First-principles data

When neutral titanium on the tungsten site (next to 8 W) in TiW3 [Fm-3m] (supercell of 32 atoms) is calculated with r2SCAN meta-GGA, the density of states within about 0.4 eV of the Fermi level is 0.899 states/eV per atom.

We ran vdW-DF-cx on Ti3Co2Al3 [P-62m] (remark: doubtful: it includes the strain energy of another functional's geometry) and found that its energy of formation is -0.5 eV per atom.

When a (11-20)-oriented surface of AuAg [P-6m2] (5.7 Å thin film) is calculated with r2SCAN+rVV10 (remark: doubtful: it includes the strain energy of another functional's geometry), the surface energy is 1.3 J/m².

When a (110)-oriented surface of Nb5Pd4As4 [I4/m] (7.4 Å thin film) is calculated with r2SCAN meta-GGA, the surface energy is 1.4 J/m².

We ran r2SCAN meta-GGA on a neutral Rh-on-Zn antisite in Sr2Rh3Zn [R-3m] (24-atom cell) and found that its mean outward shift of the defect site's first shell of neighbours is 0.004 Å and its largest shift of a host atom is 0.038 Å.

We ran PET-MAD-S 1.6 (machine-learned potential) on WIrRhAl [I4/mmm] and found that its volume is 14 Å³ per atom.

We ran DFT (PBEsol) on the (11-20) surface of Fe2Co [P-6m2] (7.3 Å film) (remark: doubtful: the cells may differ in a second way, such as a distortion that only some of them made, so their differences needn't come from the stated change) and found that its mean distance to the nearest neighbour is 2.349 Å, its distance between the film's outermost nuclei is 6.427 Å and its shortest distance between two atoms is 2.316 Å.

When neutral yttrium on the scandium site in Mg2Y3Sc [P4/mmm] (supercell of 54 atoms) is calculated with HSE06 hybrid DFT, the density of states within about 0.4 eV of the Fermi level is 0.982 states/eV per atom.

When a substitutional nickel impurity at the germanium site in A15 Mo3Ge [Pm-3n] (12.5% Ni substitution) is calculated with r2SCAN meta-GGA, the density of states within about 0.4 eV of the Fermi level is 0.489 states/eV per atom.

When a film, in (101) orientation, of V6Ga2C (thickness: approx. 9 Å, indexing: ordered cell, substitution: Nb for outermost V) is calculated with HSE06 hybrid DFT, the work function is 3.9 eV.

We ran BEEF-vdW on L12-ordered Fe3Pt and found that its density of states within about 0.4 eV of the Fermi level is 1.090 states/eV per atom, its spin polarisation near the Fermi level is -59.45 % and its largest spin moment on one atom is 2.750 μB. Experimentally, it has an ordered moment of 2.7 μB (Cu3Au type, for Fe, 4.2 K, atomically ordered).

When a (100)-oriented surface of AgSO4 [I-4] (8.8 Å thin film) is calculated with DFT (PBEsol), the density of states within about 0.2 eV of the Fermi level is 0.595 states/eV per atom.